HfMnB$_4$ (space group P6/mmm)
functional: r2SCAN
reflectance (450 nm): 46 %
reflectance (550 nm): 52 %
reflectance (633 nm): 51 %
reflectance (650 nm): 51 %

CuAuO$_2$ (space group C2/m)
functional: r2SCAN
magnetisation: 0.070 T
spin polarisation at Fermi level: 74 %

ZnMnO(PO$_4$) (space group C2/c)
functional: r2SCAN+U
density: 4.25 g/cm³

NaAg2NpCl8 (space group P-1)
functional: r2SCAN+rVV10
energy of formation: -1.49 eV/atom

La$_5$Pd$_6$In$_{11}$ (space group Cmmm)
functional: r2SCAN
electrons per atom (filled shells, La 5d): 2.1
band centre from the Fermi level (filled shells, La 5d): -2.43 eV
electrons per atom (filled shells, La 4f): 0.2
band centre from the Fermi level (filled shells, La 4f): -1.78 eV
electrons per atom (filled shells, Pd 4d): 9.3
band centre from the Fermi level (filled shells, Pd 4d): -3.36 eV

GaCrF$_3$ (space group P$\bar{1}$)
functional: r2SCAN+U+rVV10
field gradient Vzz (Ga): -7.43 ×10²¹ V/m²
field gradient's asymmetry (Ga): 0.14
quadrupole coupling size (Ga): 30.7 MHz
highest NQR line (Ga): 15.4 MHz
field gradient Vzz (Cr): -2.14 ×10²¹ V/m²
field gradient's asymmetry (Cr): 0.35

Mg$_5$CrS$_6$ (space group C2/m)
functional: r2SCAN
gap slope with pressure: -12.3 meV/GPa
calculated gap slope with log volume: 0.99 eV
calculated least direct gap slope with log volume: 0.94 eV
log moment slope with log volume: 0.09
hydrostatic bulk modulus: 80.6 GPa

Pt$_2$RhGa (space group P4/mmm)
functional: r2SCAN
resistivity times mean free path along worst axis: 9.57 ×10⁻¹⁶ Ω m²

Sc$_5$Rh$_6$In (space group Immm)
functional: r2SCAN
absorption of a small sphere in water (400 to 700 nm): 20 μm²/μm³
absorption of a small sphere in water (700 to 1350 nm): 5.5 μm²/μm³

chalcopyrite cadmium tin diarsenide
functional: r2SCAN+rVV10
bulk modulus: 58 GPa

Sr2Ni2In (space group Cmmm)
functional: r2SCAN
resistivity times mean free path along worst axis: 19.1 ×10⁻¹⁶ Ω m²
spin polarisation of current: 19 %

Sr$_5$W$_3$O$_{14}$ (space group Cc)
functional: r2SCAN shifted to the HSE06 gap
refractive index at 589 nm (along a): 2.07
refractive index at 589 nm (along b): 2.09
refractive index at 589 nm (along c): 2.15